DFT results

cubic Rb3SbSe4 in #217 by BEEF-vdW (remark: without LO-TO splitting) => highest zone-center phonon frequency 224 cm⁻¹
rhombohedral Y2SeH4 in #166 by MACE-MPA-0 (machine-learned potential) (remark: without LO-TO splitting) => highest zone-center phonon frequency 1145 cm⁻¹
tetragonal Au2RuCo in #119, on the lattice of RuRhAu2 by r2SCAN (remark: without LO-TO splitting) => highest zone-center phonon frequency 176 cm⁻¹
rhombohedral CoLu2MgO6 in #148 by r2SCAN (remark: without LO-TO splitting) => highest zone-center phonon frequency 710 cm⁻¹
hexagonal BiTeF in #186 by optPBE-vdW (remark: without LO-TO splitting) => highest zone-center phonon frequency 204 cm⁻¹
tetragonal GaZn2Cu in #123 by PBEsol (remark: without LO-TO splitting) => highest zone-center phonon frequency 241 cm⁻¹
orthorhombic Ru2CaC2 in #70 by PBEsol (remark: without LO-TO splitting) => highest zone-center phonon frequency 844 cm⁻¹
tetragonal Ti2SiPTe2 in #115 by rVV10 (remark: without LO-TO splitting) => highest zone-center phonon frequency 368 cm⁻¹